When a free-standing (001) film of 6 cation layers cut from polar orthorhombic (Pca21) ZrO2 (polar axis c, at +1.5% biaxial strain, with 1 × (OH⁻ added on the positive face and H⁺ added on the negative face) per 27 Å² cell) is calculated with LDA on r²SCAN+rVV10 geometries (remark: not checked against measurements; rough, as the bare film leaves this phase), the H2O uptake energy of the bare film, normalised to the number of charge pairs placed on its faces (negative if favourable) is -1.496 eV.

When a free-standing (100) slab of antipolar orthorhombic (Pbca) HfO2 with 6 cation layers (2 adsorbed HCl per face per 26 Å² surface unit cell, indices based on a 10.0 × 5.2 × 5.0 Å unit cell) is calculated with PBEsol on r²SCAN+rVV10 geometries (remark: not checked against measurements; the bare film is only metastable), the reaction energy per HCl taken up by the bare film (negative if exothermic) is -1.782 eV.